Computed values

a Cs₂Hg₃Ge₂S₈(110) slab (space group P1̄, No. 2) (film 8.0 angstroms in thickness) was studied in TM, where its electron affinity equals 3.5 eV.
Within r2SCAN+rVV10, vanadium incorporated on the Re sublattice in Li₂ReO₃ (space group R3̄c, No. 167) (1/8 substitution) is found to have a substitution energy of -4.2 eV.
Within HISS, a VIrGa(101̄0) slab (space group P6̄2m, No. 189) (film 12.4 angstroms in thickness) (remark: doubtful: the cells may be in different spin or electronic states, so their differences needn't come from the stated change) is found to have a density of states within about 0.2 eV of the Fermi level of 0.408 states/eV per atom.
Within PBEsol, InAlBi2 (space group I-42d) is found to have a computed gap between filled and empty levels of 0.059 eV.
Fe₄Co₃Pd (space group I4/mmm, No. 139) was studied in PBEsol+DMFT, where its largest lasting moment of a d shell in the paramagnet equals 2.307 μB and its largest instantaneous moment of a d shell equals 2.624 μB.
Within r2SCAN+rVV10, the Hf_Cu defect in 3R-YCuO₂ (1/7 substitution) is found to have a net spin moment of the cell of 1 μB and a largest spin moment on one atom of 0.168 μB.
The (100) surface of ZrTaC2 (space group P4/nmm) (6.4 Å film) was studied in HSE06 (remark: doubtful: it includes the strain energy of another functional's geometry), where its surface energy equals 3.5 J/m².
Within PBEsol+DMFT, the Li_Al defect in C38-type MnAlGe (1/8 substitution) is found to have a largest lasting moment of a d shell in the paramagnet of 2.185 μB and a largest instantaneous moment of a d shell of 2.729 μB.
V₂Mo₅ (space group C2/m, No. 12) was studied in PBEsol, where its density of states within about 0.2 eV of the Fermi level equals 0.560 states/eV per atom.
Co substituting for Ge in Ni2GeO4 (space group Fd-3m) (1 in 8) was studied in r2SCAN (remark: doubtful: the run may have ended in a false, metastable or unconverged electronic or spin state), where its substitution energy equals 3.2 eV.
SrCaMgP₂ (space group Cmc2₁, No. 36) was studied in PET-OMAD-S (machine-learned potential), where its volume equals 24 Å³ per atom.
Within OFR2, Mo substituting for W in TaWV2C4 (space group P2/m) (1 in 4) is found to have a density of states within about 0.4 eV of the Fermi level of 0.492 states/eV per atom.
Within PET-OMat-S (machine-learned potential), the (001) surface of Pt5NiCu6 (space group Immm) (11.4 Å film) is found to have a surface energy of 1.7 J/m².
Within r2SCAN+SOC, an IrRhGe₄(110) slab (space group I4₁/amd, No. 141) (film 8.3 angstroms in thickness) is found to have a work function of 4.7 eV.
Within MS0, the Bi_Se defect (site 5 of 5) in Ga₅Al₃Te₃Se₅ (space group P3m1, No. 156) (1/15 substitution) (remark: doubtful: it includes the strain energy of another functional's geometry) is found to have a substitution energy of 2.1 eV.
Within PBEsol, Ca3MgO12 (space group C2) is found to have a computed band gap of 2.5 eV.